Simulation summary

Crystal	Symmetry	Case	observed	Theory	Remark	Surface energy [J/m2]
MnFeO2	I41/amd	(001) surface, 8.9 Å film	-	DFT (PBE)	-	0.42
rhombohedral Zr$_2$CN (11-20)	No. 166	8.2 Å thick layer	-	DFT (PBEsol)	-	3.19
B11 TiCu (001)	-	5.9 Å thick layer	-	PET-OMat-S (machine-learned potential)	-	2.42
rock salt ScSe (001)	No. 225	16.2 Å thick layer	-	DFT (PBEsol)	-	0.46
Ta	Im-3m	(001) surface, 6.6 Å film	Ta (Im-3m): mean surface energy = 2.5 J/m² (solid-vapor, at the melting point)	PET-OMat-S (machine-learned potential)	-	2.60
W2CoB2	Immm	(100) surface, 7.9 Å film	-	DFT-LDA	doubtful: it includes the strain energy of another functional's geometry	4.39
orthorhombic CsI$_3$ (001)	No. 62	15.1 Å thick layer	-	DFT-LDA	doubtful: it includes the strain energy of another functional's geometry	0.14
FeB-type LaSi (010)	No. 62	6.0 Å thick layer	-	DFT (PBE)	-	0.91
tetragonal Ni$_3$Fe (100)	No. 139	7.1 Å thick layer	-	EAM (force field)	-	1.82
arsenopyrite FeAsS (010)	-	11.2 Å thick layer	-	r2SCAN+rVV10	doubtful: it includes the strain energy of another functional's geometry	1.58
monoclinic ordered Ta$_{0.5}$Nb$_{0.5}$ (100)	No. 11	5.6 Å thick layer	-	vdW-DF-C09	doubtful: it includes the strain energy of another functional's geometry	3.13
w-BN (10-10)	No. 186	13.2 Å thick layer	-	PET-OMAD-S (machine-learned potential)	-	2.26